Simulation summary

## RuWNiCuAl4 in Fmm2, No. 42
r2SCAN results
average distance d_avg from W to the 14 nearest atoms: 2.794 Å

## Ru3WNi2Cu2Al8 in Fmmm, No. 69
r2SCAN results
average distance d_avg from W to the 14 nearest atoms: 2.756 Å